DFT results

We ran r²SCAN+rVV10 on orthorhombic GeO in Pmn2₁, orthorhombic and found that its hole density of states mass is 0.85 m_e, its effective density of valence states at 300 K is 2e+19 per cm³ and its distance to the next valence band is 2.72 eV.

When orthorhombic AuInSnSe₃ in Cmcm, orthorhombic is calculated with r²SCAN+rVV10, the elastic constant (C44) is 16.5 GPa, the elastic constant (C55) is 22.5 GPa and the elastic constant (C66) is 20.8 GPa.

When Cs2AgAmBr6 in Fm-3m is calculated with r²SCAN+rVV10, the magnetic moment is 0.00 μB/atom.

When triclinic AsTeSe₂ in P1, triclinic is calculated with r²SCAN+rVV10, the electron mass within layers is 1.1 m_e, the electron density of states mass is 1.2 m_e, the effective density of conduction states at 300 K is 3.5e+19 per cm³, the distance to the next conduction band is 0.13 eV, the hole mass is 1.0 m_e and the hole mass within layers is 1.1 m_e.

When La3BiAsO in P21/m is calculated with r²SCAN+rVV10, the states at Fermi level with spin-orbit coupling is 0.41 per eV per atom.

We ran r²SCAN on monoclinic Mn₂Pd₃Au₆ in C2/m, monoclinic and found that its calculated band gap with spin-orbit coupling is 0.00 eV.

We ran r²SCAN on cubic Ca₁₂Ag₆Ga in Im3̄, cubic and found that its colour CIELAB (L*) is 84, its colour CIELAB (a*) is -1, its colour CIELAB (b*) is 5 and its colour CIELAB (C*) is 5.

We ran r²SCAN+rVV10 on monoclinic C₁₁H₂₀N₂O₂ in Pc, monoclinic and found that its electrons per atom (filled shells, N 2p) is 3.9 and its band centre from the valence band top (filled shells, N 2p) is -5.14 eV.

We ran r²SCAN on tetragonal Sr₂CaPd₂ in P4/mbm, tetragonal and found that its plasma frequency is 1.57 eV, its rms Fermi velocity is 3.50 ×10⁵ m/s, its resistivity times mean free path is 73.2 ×10⁻¹⁶ Ω m², its lowest plasma frequency is 1.50 eV, its highest plasma frequency is 1.61 eV and its resistivity times mean free path along best axis is 72.9 ×10⁻¹⁶ Ω m².

We ran r²SCAN+rVV10 on triclinic CsGeTaS₅ in P1̄, triclinic and found that its hole mass (at 18° from [01−1]) is 0.97 m_e, its hole mass (at 19° from a) is 2.7 m_e and its hole mass (at 18° from [011]) is 5.0 m_e.

We ran r²SCAN on LaPtP in P63/mmc and found that its volume is 21.2 Å³/atom.

We ran r²SCAN+rVV10 on rhombohedral Hf₂AsSe₂ in R3̄m, rhombohedral and found that its volume is 22.8 Å³/atom.